Simulation summary

monoclinic Cu4SnSiS6 (Cm) by PBEsol+D3 -> E_mix (ref. Cu2SiS3 and Cu2SnS3, both Cmc21) 7.338 meV/atom